With r²SCAN+rVV10, we obtain for the band of the Si-O stretch of OH bonded to Si (mixed with the motion of the slab's own bonds; the higher in wavenumber of 2 such; 2 modes per cell) at the reacting site before the step O-HfCl3* + glycol → O-HfCl2(OCH2CH2OH)* + HCl (earlier: HfCl4 binds at O-H and loses Cl as HCl) on hydroxylated α-cristobalite SiO2(101) (single silanols, 4.9 OH/nm²) (simulation cell of 1.6 nm²) (remark: such values missed their lab check in r2SCAN+rVV10) an intensity-weighted mean harmonic frequency of 983 cm^-1 and a ν̃_harm with H replaced by ²H of 960 cm^-1.